Q: What does RPBE//rev-vdW-DF2 give for the reaction Ti(CH3NCH2)* → Ti* + CH3NCH2* on Al-terminated γ-TiAl(110) (remark: this method puts whole depositions too far uphill)?
A: The reaction energy (each species adsorbed separately) is 1.29 eV.

Task: estimate the r2SCAN on r2SCAN+rVV10 geometries result for the reaction Si-CH3 + HCl → Si-Cl + CH4 of one molecule with one Si-CH3 bond in organosilicate glass (SiCOH) in porous form (methyl:Si = 2:3, cell formula Si₂₇C₁₈O₄₅H₅₄) (at a typical Si–C linkage of 1.83 Å, target Si bonded to 3 O and 1 C, leaving C to 3 H and 1 Si, with Si–C–X angles of 110°, 110° and 112°) (remark: the same calculation in r2SCAN+rVV10 missed its lab check on reaction energies; the glass is a bond-switching model).
Answer: reaction energy (from the free gas and the empty glass, with the by-product removed to the gas, negative if favourable) -1.02 eV

Task: estimate the optB88-vdW//rev-vdW-DF2 result for the reaction MoCp2* + H* → Mo(Cp)* + CpH* on Mo(111) (remark: this method puts whole depositions too far uphill).
Answer: reaction energy (each species adsorbed separately) -0.07 eV

Task: estimate the rev-vdW-DF2//r2SCAN+rVV10 result for the reaction HfI4 → HfI3* + I* at a full inhibitor layer of acetylacetone (enol) (bound by Hacac → C5H7O2* + ½ H2; 2.5 per nm²) on bare Ru(0001) (1.57 nm² cell) (remark: not checked against measurements; other bonds change too; the inhibitors move aside, over an unknown barrier).
Answer: reaction energy (from the separated reactants to the adsorbed products) -2.03 eV

Q: What does rev-vdW-DF2 give for the reaction CH3CHCH2* → CH2CHCH2* + H* on Ir(211) precovered with 3.7 O per nm² (1.09 nm² cell) (remark: not checked against measurements)?
A: The reaction energy (each species adsorbed separately) is -0.31 eV.

Task: estimate the HSE06-D3(BJ)//r2SCAN+rVV10 result for the etch step (*O)3Zr(OH) + HCl(g) → (*O)3ZrCl + H2O(g) (HCl replacing OH; Zr in place of the reacting Si atom) on low-cristobalite SiO₂(101) carrying 4.9 single silanol (≡Si–OH) sites per nm² (simulation cell of 1.63 nm²) (remark: not checked against measurements).
Answer: reaction energy (from the separated reactants to the separated products) -0.47 eV, reaction energy (from the separated reactants to the adsorbed products, before desorption) -1.06 eV and desorption energy of the gaseous product 0.59 eV

Q: What does r2SCAN+rVV10 give for the reaction HfCp(NMe2)3 → Hf(C5H5)(NMe2)2* + NMe2* (HfCp(NMe2)3 = (cyclopentadienyl)tris(dimethylamido)hafnium) at a full inhibitor layer of benzotriazole (bound by benzotriazole → C6H5N3*; 2.0 per nm²) on clean W(110) (A = 1.48 nm² per cell) (remark: not checked against measurements)?
A: The reaction energy (from the separated reactants to the adsorbed products) is 0.41 eV.

Task: estimate the rev-vdW-DF2 result for the reaction CH2NH* → CH2* + NH* on Cu(111) (remark: not checked against measurements).
Answer: reaction energy (each species adsorbed separately) 0.84 eV

Task: estimate the optB88-vdW//rev-vdW-DF2 result for the loss of one H atom from adsorbed Rh(C₂H₅)Cl₂ to the Rh(111) surface, leaving Rh(C₂H₄)Cl₂* and H* (remark: this method puts whole depositions too far uphill).
Answer: reaction energy (each species adsorbed separately) -0.34 eV

Task: estimate the RPBE//rev-vdW-DF2 result for CH₃NC(CH₂)N(a) → CH₂NC(CH₂)N(a) + H(a) on the Si-terminated (111) face of NiSi₂ (remark: not checked against measurements).
Answer: reaction energy (each species adsorbed separately) 0.57 eV

Task: estimate the RPBE//r2SCAN+rVV10 result for the reaction GaCl3(g) + H* → GaCl2* + HCl(g) (exchange with a surface group; the two bonds swap partners) at a surface Si atom on H-covered Si(110) (1.25 nm² cell) (remark: not checked against measurements; other bonds change too).
Answer: reaction energy (from the separated reactants to the separated products) 0.59 eV, reaction energy (from the separated reactants to the adsorbed products, before desorption) 0.77 eV and desorption energy of the gaseous product -0.18 eV

Q: What does r2SCAN+rVV10 give for the reaction N-H* + Ru(EtCp)2 → N-Ru(EtCp)* + EtCpH (Ru(EtCp)2 = bis(ethylcyclopentadienyl)ruthenium) at a full inhibitor layer of acetic acid (bound by AcOH + NH2* → C2H3O2* + NH3; 4.3 per nm²) on a-Si₃N₄ with 4.3 NH₂/nm² and 4.3 NH/nm² (A = 1.16 nm² per cell) (remark: not checked against measurements; its edge-sharing tetrahedra may be unusually reactive; one patch of a glass that a learned potential made; the slab has a lower form)?
A: The reaction energy (from the separated reactants to the adsorbed products) is 1.42 eV and the reaction energy (from the separated reactants to the separated products) is 2.21 eV.